Computed values

Ti2N (space group P42/mnm), Cr migration by the vacancy mechanism, on Ti's site, paired with a vacancy of Ti, rich limits set by the pure elements or spontaneous vacancies, ignoring other compounds | RPBE on r2SCAN geometries (remark: the same calculation in r2SCAN missed its lab check; diffusion in real samples may be far faster) | Q with thermal equilibrium vacancies (Ti-rich limit): 5.55 eV | Q with thermal equilibrium vacancies (N-rich limit): 3.77 eV
OsAl (space group Pm-3m), Pt migration by the vacancy mechanism, on Al's site, paired with a vacancy of Al, rich limits set by the pure elements or spontaneous vacancies, ignoring other compounds | DFT-r2SCAN (remark: this method missed its lab check; a lower, disordered structure isn't counted; an upper bound; diffusion in real samples may be far faster) | Q with thermal equilibrium vacancies (Os-rich limit): 5.88 eV | Q with thermal equilibrium vacancies (Al-rich limit): 6.77 eV
zirconium (Zr) (space group P6$_{3}$/mmc), vacancy-assisted Zn migration, occupying the Zr lattice site, associated with a missing Zr atom | optB86b-vdW on r2SCAN geometries (remark: the same calculation in r2SCAN missed its lab check on differences between solutes) | Q with thermal equilibrium vacancies: 2.96 eV | activation energy of diffusion at a fixed vacancy concentration: 0.80 eV
aluminum (Al) (space group Fm$\bar{3}$m), vacancy-assisted Na migration, occupying the Al lattice site, associated with a missing Al atom | RPBE on r2SCAN geometries (remark: the same calculation in r2SCAN missed its lab check on differences between solutes) | Q with thermal equilibrium vacancies: 1.04 eV | activation energy of diffusion at a fixed vacancy concentration: 0.49 eV
titanium disilicide (TiSi$_{2}$) (space group Cmcm), vacancy-assisted Os migration, replacing titanium, paired with a titanium vacancy, axes a < c < b, rich limits from the pure elements or spontaneous vacancy formation, competing compounds not considered | DFT-r2SCAN (remark: this method missed its lab check; an upper bound; diffusion in real samples may be far faster) | Q with thermal equilibrium vacancies (Ti-rich limit): 6.82 eV | Q with thermal equilibrium vacancies (Si-rich limit): 5.42 eV
MoP (space group P-6m2), K migration by the vacancy mechanism, on Mo's site, paired with a vacancy of Mo, rich limits set by the pure elements or spontaneous vacancies, ignoring other compounds | PBEsol on r2SCAN geometries (remark: the same calculation in r2SCAN missed its lab check; a structure wasn't relaxed in its final electronic state; an upper bound; diffusion in real samples may be far faster) | Q with thermal equilibrium vacancies (Mo-rich limit): 6.07 eV | Q with thermal equilibrium vacancies (P-rich limit): 4.54 eV
tantalum (Ta) (space group Im$\bar{3}$m), vacancy-assisted Bi migration, occupying the Ta lattice site, associated with a missing Ta atom | DFT-r2SCAN (remark: this method missed its lab check on differences between solutes) | Q with thermal equilibrium vacancies: 3.73 eV | activation energy of diffusion at a fixed vacancy concentration: 0.57 eV